Computed values

unmodified (-111) face of monoclinic-phase ZrO2, top Zr atom (originally bonded to 6 O) carrying 1 dmae (the surface has 1 H on its O atoms; dmae = 2-dimethylaminoethoxide), surface unit cell of 1.33 nm²
functional: r²SCAN+rVV10
q_Bader(Zr): 2.67 e
overall QTAIM (Bader) charge of the ligands: -0.62 e
outward relaxation of the Zr atom: 0.03 Å
d_min(Zr–surface): 2.06 Å
number of bonds anchoring the zirconium atom to the surface that remain: 5

the second transition state in the aqueous cleavage of the Si-H bond of SiH(GeH3)(OH)-H (a cluster model of SiGe) by HF, 3 further explicit waters, etchant at 1 mol/L, associative path; at this point: Si-H breaks and H transfer
functional: B3LYP-D4/C-PCM
Si(central)–H(leaving) bond length: 1.741 Å
imaginary-mode frequency νi (magnitude): 938 cm-1

(10-10)-oriented LaCl3 surface, reaction La(PEt3)2* + 3 Cl* → La vacancy + LaCl3(PEt3)2(g) at a top La atom (originally bonded to 8 Cl), surface unit cell of 1.96 nm²
functional: rev-vdW-DF2//r²SCAN+rVV10
remark: not checked against measurements; a state may be metastable
energy to desorb the etch product: 3.84 eV

atomic N/Nb(110), clean surface, θ = 0.81 nm⁻²
functional: vdW-DF2
remark: the same calculation in r2SCAN+rVV10 missed its lab check
adsorption energy, defined as E(adsorbate/surface) − E(surface) − E(free adsorbate): -7.36 eV
adsorption energy using one-half the total energy of free N2 as the zero: -2.24 eV

wurtzite-type Al0.67Sc0.33N(0001) capacitor with Ti-terminated TiN(111) electrodes at zero bias, 8 cation planes thick, ordered alloy with zigzag chains of the rarer cation, rock-salt TiN strained to fit the film, abrupt single-domain model, polarized from bottom to top, with one added H atom in the layer of cation plane 4 from the bottom, one per 55 Å², neutral cell
functional: RPBE on r²SCAN+rVV10 geometries
remark: not checked against measurements; the electrode is strained by up to 5.6%
hydrogen insertion energy referenced to H2 at 0 K, uncorrected: 1.39 eV

hydroxylated rutile SnO2(110), with 4.7 terminal OH and 4.7 bridging OH per nm², ordered monolayer of the silanetriol C12H28O3Si (O-H* + R-Si(OH)3 → O-Si(OH)2R* + H2O, R = dodecyl), 3.11 molecules per nm², 2 per cell
functional: rev-vdW-DF2
remark: this kind of calculation missed its lab check; sensitive to the slab's thickness; the silanes aren't cross-linked
height of the monolayer's topmost atom above that of the uncoated surface, excluding hydrogen atoms: 10.6 Å

the reactant complex of the gas-phase ligand exchange RuF5 + SiCl4 → RuClF4 + SiCl3F, quartet
functional: ωB97X-D3(BJ)
length of the Ru–F bond that is cleaved in the reaction: 1.84 Å
MBO of the Ru–F bond that breaks in the reaction: 0.82
length of the Si–Cl bond that is cleaved in the reaction: 2.10 Å
MBO of the Si–Cl bond that breaks in the reaction: 0.95
separation of the ruthenium and chlorine atoms between which the reaction forms a bond: 2.52 Å
MBO(Ru–Cl) for the bond formed during the reaction: 0.49

zinc-blende SiGe (F-43m), interstitial vanadium (V, which isn't a vacancy), an ordered alloy, charge +2, spin 3/2, about Td symmetry
functional: HSE06 hybrid DFT
summed spin population Σρ(Ge): 0.45 electrons
summed spin population Σρ(Si): 0.06 electrons
summed spin population Σρ(V): 2.49 electrons

H2* → 2 H* on Al/Ir-terminated IrAl(110) at 11.7 H nm⁻² precoverage, 1.02 nm² surface supercell
functional: r²SCAN+rVV10//rev-vdW-DF2
remark: the same calculation in rev-vdW-DF2 missed its lab check on clean surfaces' barriers
Ea from the adsorbed reactant: 0.93 eV
reverse barrier height, Eb,rev, from products at infinite separation on the surface: 2.26 eV
ETS relative to the gas-phase reactant: 0.87 eV

polar orthorhombic (Pca21) Hf0.5Zr0.5O2 with Zn on 3.12% of the cation sites and compensating vacancies on 1.56% of the O sites, clamped to the polar phase's (111) plane at -2% biaxial strain, in its own lowest orientation, one quasi-random Zr16Hf15ZnO63 cell
functional: r2SCAN meta-GGA
remark: not checked against measurements
relative energy with respect to the ferroelectric Pca2_1 film: 0.0 meV per formula unit

amorphous In-Ga-O with In:Ga = 1:5, O atom (bonded to 1 In and 2 Ga; 2.62 Å from the defect) at interstitial H (charge +1; as a hydroxyl; nearest metals Ga at 2.4 Å, Ga at 2.5 Å, In at 2.5 Å, Ga at 2.7 Å and Ga at 3.3 Å)
functional: r2SCAN meta-GGA
remark: not checked against measurements; a learned potential made the glass; without the cell's charged background, about 0.2 eV higher per unit of positive charge; with the core hole its sign may differ
initial-state ΔBE(O 1s) vs. the O mean in the defect-free film: 0.32 eV
O 1s binding energy shift in the initial-state approximation, relative to the same atom without the defect: 0.16 eV

bare amorphous HfO2, etch step *HfBr3 + HBr(g) → *HfBr3-Br + H (on 1 O), where Br is shared with Hf and Hf (HBr splitting its H-Br bond; once the site has reacted with 3 HBr), 1.19 nm² cell
functional: r²SCAN+rVV10
remark: a surface atom is also pulled from its site; one patch of a glass that a learned potential made; other bonds change too; the product isn't quite the equation's
zero-point contribution to the reaction energy, referenced to the separated reactants and taken to the product: 0.13 eV